Calculated properties

sodium trisulfide [No. 43] by PET-OMat-S (machine-learned potential) => volume 27 Å³/atom
AgBi3S6 [No. 2], -1.6% [010] uniaxial strain by DFT (PBEsol) => volume 24 Å³/atom